Computed values

Formula & Symmetry & Functional & Result \\
\hline
thallium thorium plutonium selenide (Tl₂ThPuSe₄) & P2/m & r2SCAN+rVV10 & mean atoms-in-molecules (AIM) charge on Tl 0.55 e; mean atoms-in-molecules (AIM) charge on Th 2.14 e; mean atoms-in-molecules (AIM) charge on Pu 1.52 e; mean atoms-in-molecules (AIM) charge on Se -1.19 e \\
magnesium rhodium silicide (MgRh₃Si₇) & R3̄c & r2SCAN meta-GGA & mean atoms-in-molecules (AIM) charge on Mg 1.68 e; mean atoms-in-molecules (AIM) charge on Rh -1.38 e; mean atoms-in-molecules (AIM) charge on Si 0.35 e \\
SrCo₂Zn₉ intermetallic & I4₁/amd & r2SCAN meta-GGA & mean atoms-in-molecules (AIM) charge on Sr 1.36 e; mean atoms-in-molecules (AIM) charge on Co -0.28 e; mean atoms-in-molecules (AIM) charge on Zn -0.09 e \\
C11H5N3O4 & P-1 & r2SCAN+rVV10 & mean atoms-in-molecules (AIM) charge on C 0.42 e; mean atoms-in-molecules (AIM) charge on H 0.14 e; mean atoms-in-molecules (AIM) charge on O -0.80 e; mean atoms-in-molecules (AIM) charge on N -0.71 e \\
Sn5W8O22 & P63/m & r2SCAN+U & mean atoms-in-molecules (AIM) charge on Sn 1.48 e; mean atoms-in-molecules (AIM) charge on W 2.37 e; mean atoms-in-molecules (AIM) charge on O -1.20 e \\
sodium cerium fluoride (Na₂CeF₆) & P321 & r2SCAN meta-GGA & mean atoms-in-molecules (AIM) charge on Na 0.91 e; mean atoms-in-molecules (AIM) charge on Ce 2.67 e; mean atoms-in-molecules (AIM) charge on F -0.75 e \\
zirconium palladium silicide (ZrPd₅Si) & P4/mmm & r2SCAN meta-GGA & mean atoms-in-molecules (AIM) charge on Zr 1.83 e; mean atoms-in-molecules (AIM) charge on Pd -0.54 e; mean atoms-in-molecules (AIM) charge on Si 0.85 e \\
BaPdPtSn₂ intermetallic & P4/nmm & r2SCAN meta-GGA & mean atoms-in-molecules (AIM) charge on Ba 1.30 e; mean atoms-in-molecules (AIM) charge on Pd -0.72 e; mean atoms-in-molecules (AIM) charge on Pt -1.35 e; mean atoms-in-molecules (AIM) charge on Sn 0.39 e \\
CaSnO₂S & P4mm & r2SCAN meta-GGA & mean atoms-in-molecules (AIM) charge on Ca 1.58 e; mean atoms-in-molecules (AIM) charge on Sn 2.31 e; mean atoms-in-molecules (AIM) charge on O -1.35 e; mean atoms-in-molecules (AIM) charge on S -1.19 e \\
EuLu₂Po₄ & P2/m & r2SCAN+rVV10 & mean atoms-in-molecules (AIM) charge on Eu 1.36 e; mean atoms-in-molecules (AIM) charge on Lu 1.74 e; mean atoms-in-molecules (AIM) charge on Po -1.21 e \\
magnesium mercury telluride (MgHg₃Te₄) & I4̄2m & r2SCAN+rVV10 & mean atoms-in-molecules (AIM) charge on Mg 1.59 e; mean atoms-in-molecules (AIM) charge on Hg 0.18 e; mean atoms-in-molecules (AIM) charge on Te -0.54 e \\
LiVCoGa intermetallic & F4̄3m & r2SCAN meta-GGA & mean atoms-in-molecules (AIM) charge on Li 0.81 e; mean atoms-in-molecules (AIM) charge on V 0.86 e; mean atoms-in-molecules (AIM) charge on Co -1.21 e; mean atoms-in-molecules (AIM) charge on Ga -0.46 e \\
NaCa₂SbO & P4/mmm & r2SCAN meta-GGA & mean atoms-in-molecules (AIM) charge on Na 0.82 e; mean atoms-in-molecules (AIM) charge on Ca 1.43 e; mean atoms-in-molecules (AIM) charge on Sb -2.12 e; mean atoms-in-molecules (AIM) charge on O -1.57 e \\
Tl₂ZrSeS₂ & P2₁/m & r2SCAN+rVV10 & mean atoms-in-molecules (AIM) charge on Tl 0.58 e; mean atoms-in-molecules (AIM) charge on Zr 2.15 e; mean atoms-in-molecules (AIM) charge on Se -0.96 e; mean atoms-in-molecules (AIM) charge on S -1.17 e \\
Sc₄NiRh₂Ag intermetallic & R3̄m & r2SCAN meta-GGA & mean atoms-in-molecules (AIM) charge on Sc 1.54 e; mean atoms-in-molecules (AIM) charge on Ni -1.29 e; mean atoms-in-molecules (AIM) charge on Rh -1.89 e; mean atoms-in-molecules (AIM) charge on Ag -1.11 e \\
manganese iridium germanide (Mn₄Ir₇Ge₆) & Im3̄m & r2SCAN meta-GGA & mean atoms-in-molecules (AIM) charge on Mn 1.06 e; mean atoms-in-molecules (AIM) charge on Ir -0.84 e; mean atoms-in-molecules (AIM) charge on Ge 0.27 e \\
SmCdB₅O₁₀ & P2₁/c & r2SCAN meta-GGA & mean atoms-in-molecules (AIM) charge on Sm 2.32 e; mean atoms-in-molecules (AIM) charge on Cd 1.41 e; mean atoms-in-molecules (AIM) charge on B 2.43 e; mean atoms-in-molecules (AIM) charge on O -1.59 e \\
sodium lithium protactinium selenide (Na₃LiPa₂Se₆) & C2/m & r2SCAN+rVV10 & mean atoms-in-molecules (AIM) charge on Na 0.86 e; mean atoms-in-molecules (AIM) charge on Li 0.91 e; mean atoms-in-molecules (AIM) charge on Pa 2.11 e; mean atoms-in-molecules (AIM) charge on Se -1.28 e \\
La3Y4In4 & Immm & r2SCAN meta-GGA & mean atoms-in-molecules (AIM) charge on La 1.20 e; mean atoms-in-molecules (AIM) charge on Y 1.27 e; mean atoms-in-molecules (AIM) charge on In -2.17 e \\
Ir₂NbGa intermetallic & P4/mmm & r2SCAN meta-GGA & mean atoms-in-molecules (AIM) charge on Ir -1.07 e; mean atoms-in-molecules (AIM) charge on Nb 1.33 e; mean atoms-in-molecules (AIM) charge on Ga 0.80 e \\
HfTi₈ intermetallic & I4/mmm & r2SCAN meta-GGA & mean atoms-in-molecules (AIM) charge on Hf -0.88 e; mean atoms-in-molecules (AIM) charge on Ti 0.12 e \\
bismuth magnesium oxide (Bi₂MgO₄) & P4₂/mbc & r2SCAN meta-GGA & mean atoms-in-molecules (AIM) charge on Bi 1.78 e; mean atoms-in-molecules (AIM) charge on Mg 1.76 e; mean atoms-in-molecules (AIM) charge on O -1.33 e \\
C₃H₁₀N₂TeZn & Pbcm & r2SCAN+rVV10 & mean atoms-in-molecules (AIM) charge on N -1.15 e; mean atoms-in-molecules (AIM) charge on H 0.17 e; mean atoms-in-molecules (AIM) charge on Zn 0.82 e; mean atoms-in-molecules (AIM) charge on C 0.22 e; mean atoms-in-molecules (AIM) charge on Te -0.86 e \\
Ag₇Au₃Sn intermetallic & P3m1 & r2SCAN meta-GGA & mean atoms-in-molecules (AIM) charge on Ag 0.04 e; mean atoms-in-molecules (AIM) charge on Au -0.26 e; mean atoms-in-molecules (AIM) charge on Sn 0.50 e \\